Computed values

Formula & Case & Theory & Remark & Result \\
\hline
clean Cu(111) surface & reaction [C6H13S]* + Ru(tmm)(CO)3 → [C6H13S]Ru(tmm)(CO)2* + CO (Ru(tmm)(CO)3 = tricarbonyl(trimethylenemethane)ruthenium) at a full inhibitor layer of hexanethiol (bound by HexSH → C6H13S* + ½ H2; 6.1 per nm²), lateral cell area 1.48 nm², under 10 Pa of gas & transition-state theory on r2SCAN+rVV10 & not checked against measurements; a structure isn't fully relaxed; from a constrained structure, not a true saddle; its electronic state is in doubt; with estimated vibrations & log₁₀ of the Arrhenius prefactor for the surface reaction starting from the adsorbed state, in s⁻¹, at 250 °C 12.6; base-10 logarithm of the unimolecular rate constant from the adsorbed state in s⁻¹ at 250 °C -76.7 \\
bare amorphous HfO2 & reaction Mo(PhEt)2 → Mo(PhEt)* + PhEt (Mo(PhEt)2 = bis(ethylbenzene)molybdenum), 1.19 nm² cell, gas at 10 Pa & transition-state theory on HSE06-D3(BJ)//r2SCAN+rVV10 & r2SCAN+rVV10 missed its lab check on sticking probabilities; a higher saddle may lie on the way; a lower path may exist; an unconfirmed saddle; an upper limit; crowded by its periodic images; one patch of a glass that a learned potential made & E$_{a}$(from adsorbed state, 250 °C) in the Arrhenius rate law 1.95 eV; base-10 logarithm of the unimolecular rate constant from the adsorbed state in s⁻¹ at 250 °C -6.2 \\
hydroxylated wurtzite ZnO(0001), with 5.6 bridging OH per nm² & reaction Ru(EtCp)2 → Ru(EtCp)* + EtCp* (Ru(EtCp)2 = bis(ethylcyclopentadienyl)ruthenium), 1.08 nm² cell, gas at 10 Pa & transition-state theory on r2SCAN+rVV10 & this method missed its lab check on sticking probabilities; crowded by its periodic images; the polar slab has an unscreened field; the product can fall back, so it assumes a further step that takes 1 s; the saddle covers only part of the step & log10 of the net turnover frequency in s⁻¹ at 150 °C, neglecting competing reactions -6.3; log10 of the net turnover frequency in s⁻¹ at 250 °C, neglecting competing reactions -7.1; log10 of the net turnover frequency in s⁻¹ at 350 °C, neglecting competing reactions -8.2; log10 of the net turnover frequency in s⁻¹ at 450 °C, neglecting competing reactions -8.9 \\
bare TiN(100) surface & reaction RuO4 → RuO3* + O* at a full inhibitor layer of diethyl sulfide (bound by Et2S → C2H5S* + C2H5*; 2.2 per nm²), lateral cell area 1.78 nm², under 10 Pa of gas & transition-state theory on rev-vdW-DF2//r2SCAN+rVV10 & not checked against measurements; an unconfirmed saddle; other bonds change too; with estimated vibrations & log10 of the rate constant of the reverse reaction in s⁻¹ at 250 °C 5.9; log10 of the reaction probability per surface collision at 250 °C 0.0 \\
a-Al$_{2}$O$_{3}$ with an OH site density of 7.2 sites/nm² & reaction O-H* + GaCl3 → O-GaCl2* + HCl at a full inhibitor layer of aniline (bound by aniline + OH* → C6H6N* + H2O; 4.5 per nm²), 1.11 nm² periodic slab model & rev-vdW-DF2//r2SCAN+rVV10 & not checked against measurements; one patch of a glass that a learned potential made; the slab has a lower form; the top may be a constrained point on the way into the layer & apparent activation energy relative to the separated reactants 1.12 eV; ΔE$_{TS}$ = E$_{TS}$(with inhibitor) − E$_{TS}$(without inhibitor), best site on each surface 1.78 eV \\
cobaltocene-exposed amorphous SiO$_{2}$ (4.1 OH·nm⁻²) carrying O-Co(C$_{5}$H$_{5}$)* from reaction with O-H*, with CpH released & H2 adsorbed, 1.45 nm² periodic slab model & transition-state theory on optB88-vdW//r2SCAN+rVV10 & not checked against measurements; one patch of a glass that a learned potential made; the precursor's own reaction is doubtful; the slab has a lower form & activation energy for molecular desorption from the Arrhenius equation at 250 °C 0.71 eV; log10 of the molecular desorption rate constant in s⁻¹ at 150 °C 7.3; log10 of the molecular desorption rate constant in s⁻¹ at 250 °C 8.9; log10 of the molecular desorption rate constant in s⁻¹ at 350 °C 10.0; log10 of the molecular desorption rate constant in s⁻¹ at 450 °C 10.8 \\
wurtzite CoO(0001) with 5.7 bridging OH per nm² (a model of cobalt's native oxide) & reaction [C4H9O3P]H* + MoO2Cl2 → [C4H9O3P]MoOCl2(OH)* at a full inhibitor layer of butylphosphonic acid (bound by BuPO3H2 → PC4H10O3* + H*; 2.8 per nm²), 1.40 nm² cell & r2SCAN+rVV10 & - & q$_{Bader}$ of the reacting H atom at the transition state 0.64 e; q$_{Bader}$ of the reacting Mo atom at the transition state 2.53 e \\
bare Ru(0001) & reaction Rh(acac)3 → C15H20O6Rh* + H* (by C-H scission; Rh(acac)3 = tris(acetylacetonato)rhodium), 1.57 nm² cell & rev-vdW-DF2//r2SCAN+rVV10 & not checked against measurements & reaction energy to the adsorbed products relative to the separated reactants (annealed surface) -3.40 eV \\